Simulation summary

Task: estimate the rMS-RPBEl result for TlCsSe (space group P4/nmm).
Answer: ΔH_f -0.69 eV per atom

Task: estimate the r2SCAN meta-GGA result for Ac2CaO4 (space group I4/mmm).
Answer: ΔH_f -3.30 eV per atom

Task: estimate the GGA-PBEsol result for AlNiAg2Sc4 (space group R-3m).
Answer: ΔH_f -0.38 eV per atom

Task: estimate the PET-OMAD-S (machine-learned potential) result for ordered In0.5Al0.5S (space group Ima2) (remark: doubtful: it includes the strain energy of another functional's geometry).
Answer: ΔH_f -0.77 eV per atom

Q: What does GGA-PBEsol give for LiScBaTe3 (space group P21/m)?
A: The ΔH_f is -1.36 eV per atom.

Q: What does SevenNet-0 (machine-learned potential) give for Cd2Ni3Pt3 (space group Pmmm)?
A: The ΔH_f is -0.06 eV per atom.

Q: What does HSE06 hybrid DFT give for ScPt5As (space group P4/mmm)?
A: The ΔH_f is -0.95 eV per atom.

Q: What does r²SCAN+rVV10 give for Mg2Ge3ZnO6 (space group Pm)?
A: The ΔH_f is -1.74 eV per atom.